First-principles data

Q: What does r²SCAN with a full core hole give for an O atom (neighbours Ga at 1.87 Å (which has 4 O), Ga at 1.88 Å (4 O), Zn at 2.16 Å (5 O); 1.51 Å from the defect) at an O vacancy (charge +2; the missing O was bonded to 2 In, 1 Ga and 1 Zn; nearest metals Zn at 1.9 Å, Ga at 2.0 Å, In at 2.4 Å, In at 2.6 Å and Ga at 3.3 Å) in amorphous In-Ga-Zn-O (In:Ga:Zn = 2:1:2) (1 eV broadening, energy scale calibrated to ZnO's measured peak) (remark: not checked against measurements; a learned potential made the glass)?
A: The peak cross-section of the O K-edge absorption (1st of 3 peaks) is 1.30 Mb, the peak cross-section of the O K-edge absorption (2nd of 3 peaks) is 0.56 Mb and the peak cross-section of the O K-edge absorption (3rd of 3 peaks) is 0.56 Mb.

Q: What does LAK with a full core hole on r²SCAN geometries give for an O atom (neighbours Ga at 1.95 Å (which has 4 O), In at 2.15 Å (5 O), In at 2.20 Å (5 O), In at 2.31 Å (5 O)) in InGaZnO4 with an amorphous structure (defect-free, quenched sample 1, 1 eV broadening, energy scale calibrated to ZnO's measured peak) (remark: not checked against measurements; a learned potential made the glass)?
A: The peak cross-section of the O K-edge absorption (1st of 3 peaks) is 1.16 Mb, the peak cross-section of the O K-edge absorption (2nd of 3 peaks) is 0.57 Mb and the peak cross-section of the O K-edge absorption (3rd of 3 peaks) is 0.38 Mb.

Q: What does LAK with a full core hole on r²SCAN geometries give for an O atom (neighbours Ga at 1.83 Å (which has 4 O), Zn at 1.94 Å (4 O), Zn at 1.94 Å (5 O)) in amorphous In-Ga-Zn-O (In:Ga:Zn = 1:1:2) (defect-free, quenched sample 4, 1 eV broadening, energy scale calibrated to ZnO's measured peak) (remark: not checked against measurements; a learned potential made the glass)?
A: The peak cross-section of the O K-edge absorption (1st of 4 peaks) is 0.99 Mb, the peak cross-section of the O K-edge absorption (2nd of 4 peaks) is 1.00 Mb, the peak cross-section of the O K-edge absorption (3rd of 4 peaks) is 0.79 Mb and the peak cross-section of the O K-edge absorption (4th of 4 peaks) is 0.40 Mb.

Q: What does r²SCAN with a full core hole give for an O atom (of a hydroxyl; neighbours Ga at 1.89 Å (which has 4 O), Ga at 1.99 Å (5 O); H at 0.985 Å; 0.98 Å from the defect) at interstitial H (charge +1; as a hydroxyl; nearest metals Ga at 2.4 Å, Ga at 2.5 Å, Ga at 2.8 Å, Ga at 3.3 Å and Ga at 3.3 Å) in amorphous Ga2O3 (1 eV broadening, energy scale calibrated to ZnO's measured peak) (remark: not checked against measurements; a learned potential made the glass; includes a lasting rearrangement of the glass)?
A: The peak cross-section of the O K-edge absorption (1st of 3 peaks) is 1.45 Mb, the peak cross-section of the O K-edge absorption (2nd of 3 peaks) is 1.31 Mb and the peak cross-section of the O K-edge absorption (3rd of 3 peaks) is 0.41 Mb.